Mg3SnTe4 (space group R-3m)
functional: r2SCAN
calculated band gap: 0.15 eV

PtNi₅ (space group P6̄m2), ε_biax = -0.75% in the (0001) plane
functional: PBEsol
remark: without LO-TO splitting
highest zone-center phonon: 296 cm-1